DFT results

According to DFT-r2SCAN, vacancy-mediated migration of rhodium in TaN (P-62m) (replacing tantalum, with a tantalum-site vacancy as its partner) has a Bader charge of Rh (at the transition state) of -0.12 e, a magnetic moment of Rh (at the transition state) of 0.01 μB, a relaxation volume (at the transition state) of 5.2 Å³, a shortest Rh-N distance (at the transition state) of 2.05 Å and a shortest Rh-Ta distance (at the transition state) of 2.48 Å. At the r2SCAN on r2SCAN+rVV10 geometries level, a surface Rh atom (bonded to 9 Rh, and to Cu of the adsorbate; level with the adsorbate-free surface's top heavy atom; one of 3 alike) beside the adsorbed product of the step Cu(acac)2 → Cu(acac)* + acac* on bare Rh(111) (coverage 1.01 per nm²) (remark: the product may have lower forms) shows a Bader charge of Rh (ground state) of -0.04 e, a Bader charge of Rh (with the core hole, counting its charge) of -0.16 e and a range of the initial-state Rh 3d5/2 shifts over the like atoms (highest less lowest) of 0.08 eV.